potassium barium silver oxide KBa2AgO4 (space group #139) by r2SCAN+rVV10 => net magnetic moment 0.0 μB/atom
thorium magnesium hydride ThMgH6 (space group #166), temperature: 600, doping: 21 by scattering in proportion to the density of states in r2SCAN with spin-orbit coupling => Seebeck coefficient with 10²¹ electrons per cm³ at 600 K, with scattering in proportion to the density of states -77 μV/K, Seebeck coefficient with 10²¹ holes per cm³ at 600 K, with scattering in proportion to the density of states 166 μV/K
CaHPZn (space group #156) by a calculation of effective masses (r2SCAN on HSE06's structure, without spin-orbit coupling) => hole mass in the lightest direction 0.44 mₑ, hole mass in the heaviest direction 0.47 mₑ, holes' distance to the next band at their edge 0.41 eV, electrons' least distance to the next band, among the states near their edge 1.17 eV, holes' least distance to the next band, among the states near their edge 0.33 eV
GeO4Pt (space group #43) by DFT (r2SCAN) => formation energy -1.2 eV/atom
Ba2H3IO6 (space group #157) by r2SCAN+rVV10 => net magnetic moment 0.0 μB/atom
Bi3I9La2Te3 (space group #8) by HSE06+D3 => volume 39 Å³/atom
marcasite-type OsSb2, temperature: 300 by Boltzmann equation in PET-OMAD, on a structure that the potential relaxed and DFT didn't => share of the lattice thermal conductivity that is tunnelling between modes at 300 K by the Boltzmann equation in a learned potential 0.0 %, share of the heat-carrying phonons' scattering that is by four-phonon collisions at 300 K by the Boltzmann equation in a learned potential 6 %, free path beyond which half of the heat is carried at 300 K by the Boltzmann equation in a learned potential 59.3 nm
niobium carbide Nb2C (space group #62) by DFT (r2SCAN) => volume 14 Å³/atom